First-principles data

## amorphous HfO2 surface bearing 6.7 OH groups per nm², reaction O-H* + Hf(OtBu)4 → O-Hf(OtBu)3* + tBuOH (Hf(OtBu)4 = tetrakis(tert-butoxo)hafnium) at a full inhibitor layer of aniline (bound by aniline + OH* → C6H6N* + H2O; 4.2 per nm²), less one molecule per cell,, 1.19 nm² supercell, gas pressure 10 Pa
transition-state theory on ωB97M-V//r2SCAN+rVV10 results
remark: not checked against measurements; a surface atom is drawn up, over an unknown barrier; an unconfirmed saddle; crowded by its periodic images; one patch of a glass that a learned potential made; with estimated vibrations
Arrhenius parameter E_a for the rate constant from the adsorbed state at 250 °C: 1.53 eV
lg(k/s⁻¹) for the reaction starting from the adsorbed state, 250 °C: -3.9

## amorphous SiO2 surface bearing 4.1 OH groups per nm², reaction [C5H13O2Si]* + Mo(cht)(CO)3 → [C5H13O2Si]Mo(cht)(CO)2* + CO (Mo(cht)(CO)3 = tricarbonyl(cycloheptatriene)molybdenum) at a full inhibitor layer of trimethoxy(propyl)silane (bound by Si(nPr)(OMe)3 + H* → SiC5H13O2* + CH4O; 2.8 per nm²), 1.45 nm² supercell, gas pressure 10 Pa
transition-state theory on ωB97M-V//r2SCAN+rVV10 results
remark: not checked against measurements; an unconfirmed saddle; one patch of a glass that a learned potential made; the slab has a lower form; with estimated vibrations
Arrhenius parameter E_a for the rate constant from the adsorbed state at 250 °C: 1.56 eV
lg(k/s⁻¹) for the reaction starting from the adsorbed state, 250 °C: -2.5
log10 of the reverse rate constant in s⁻¹ at 250 °C: 10.0
lg of the reactive collision probability at the surface at 250 °C: -15.2

## bare molybdenum(110), reaction Ru(EtCp)2 → C14H17Ru* + H* (by C-H scission; Ru(EtCp)2 = bis(ethylcyclopentadienyl)ruthenium) at a full inhibitor layer of ethanol (bound by EtOH → C2H5O* + ½ H2; 5.9 per nm²), 1.54 nm² supercell, gas pressure 10 Pa
transition-state theory on optB88-vdW//r2SCAN+rVV10 results
remark: not checked against measurements; an unconfirmed saddle; with estimated vibrations
Arrhenius parameter E_a for the rate constant from the adsorbed state at 250 °C: 1.19 eV
lg(k/s⁻¹) for the reaction starting from the adsorbed state, 250 °C: 1.4
log10 of the reverse rate constant in s⁻¹ at 250 °C: 4.0
lg of the reactive collision probability at the surface at 250 °C: -9.8

## bare copper(111), reaction C3H7Cl2Si* + H2O → C3H8Cl2Si + OH* at a full inhibitor layer of trichloro(propyl)silane (bound by Si(nPr)Cl3 → SiC3H7Cl2* + Cl*; 2.0 per nm²), 1.48 nm² supercell, gas pressure 10 Pa
transition-state theory on r2SCAN+rVV10 results
remark: this method missed its lab check on layers' densities and losses; includes a rearrangement of the surface
Arrhenius parameter E_a for the rate constant from the adsorbed state at 250 °C: 1.03 eV
log10 of the prefactor of the reaction from the adsorbed state in s⁻¹ at 250 °C: 12.7
lg(k/s⁻¹) for the reaction starting from the adsorbed state, 250 °C: 2.8